Simulation summary

Crystal & Symmetry & System & Method & Energy of substitution [eV] \\
\hline
Ti$_2$Mo$_2$SeTe$_7$ & P3m1, #156 & phosphorus replacing tellurium ($\mathrm{P_{Te}}$) (site 2 of 7), substituted fraction x = 1/21 & rVV10 & 0.42 \\